| Crystal | Space group | Theory | Mean distance between the calcium site and the 8 closest atoms [Å] |
|---|---|---|---|
| monoclinic CaO2 (calcium peroxide) | C2/c, #15 | r2SCAN | 2.403 |